Simulation summary

At the DFT (PBEsol) level, NiAuIn2 (P2/m) (-0.75% biaxial strain in the (100) plane) (remark: doubtful) shows a strain-induced change in total energy of 0.694 meV/atom.
According to PET-MAD-S 1.6 (machine-learned potential), ScGa2AlN4 (P-42m) has an atomic volume of 12 Å³/atom.